Computed values

Crystal & Space group & Theory & Formation energy from the elements [eV/atom] \\
\hline
FeIrTa2O8 & Imm2 & r²SCAN+U & -2.36 \\
TaNi5BiSe & Cmmm & r²SCAN+rVV10 & -0.23 \\